Calculated properties

compound & space group & case & method & remark & result \\
\hline
monoclinic zirconia & P2$_1$/c & Y$_\text{Zr}$ center, charge +1, spin 1, about C1 symmetry & HSE06 & a lower, rearranged state exists & net unpaired spin on all oxygen atoms combined 2.07 electrons; net unpaired spin on all yttrium atoms combined -0.01 electrons; net unpaired spin on all zirconium atoms combined -0.07 electrons \\
wurtzite ZnO & P63mc & Ru on Zn's site, charge 0, spin 2, about Cs symmetry & DD-PBE0 on HSE06 geometries & - & net unpaired spin on all oxygen atoms combined 0.67 electrons; net unpaired spin on all ruthenium atoms combined 3.26 electrons; net unpaired spin on all zinc atoms combined 0.08 electrons \\
alpha-quartz silica & P3$_2$21 & Vac$_\text{Si}$–S$_\text{O}$ complex, charge +1, spin 1/2, about C1 symmetry & PBEsol on HSE06 geometries & this charge is never the stable one & net unpaired spin on all oxygen atoms combined 0.46 electrons; net unpaired spin on all sulfur atoms combined 0.52 electrons; net unpaired spin on all silicon atoms combined 0.02 electrons \\
ZrSiO4 & I41/amd & Y on Zr's site, charge +1, spin 1, about C1 symmetry & PBEsol on HSE06 geometries & - & net unpaired spin on all oxygen atoms combined 2.06 electrons; net unpaired spin on all silicon atoms combined -0.02 electrons; net unpaired spin on all yttrium atoms combined 0.00 electrons; net unpaired spin on all zirconium atoms combined -0.04 electrons \\
diamond cubic silicon & Fd$\bar{3}$m & O$_\text{i}$–Te$_\text{Si}$ complex, charge +1, spin 1/2, about Cs symmetry & HSE06 & probably depends on the cell's size & net unpaired spin on all oxygen atoms combined 0.00 electrons; net unpaired spin on all silicon atoms combined 0.98 electrons; net unpaired spin on all tellurium atoms combined 0.02 electrons \\
rutile titanium dioxide & - & Pd$_\text{Ti}$ center, charge +1, spin 1/2, about C1 symmetry & HSE06 & a lower, rearranged state exists & net unpaired spin on all oxygen atoms combined 0.97 electrons; net unpaired spin on all palladium atoms combined 0.08 electrons; net unpaired spin on all titanium atoms combined -0.05 electrons \\
cassiterite (tin dioxide) & - & vanadium substitutional on tin, charge 0, spin 1/2, about D2h symmetry & HSE06 & - & net unpaired spin on all oxygen atoms combined -0.03 electrons; net unpaired spin on all tin atoms combined 0.03 electrons; net unpaired spin on all vanadium atoms combined 1.01 electrons \\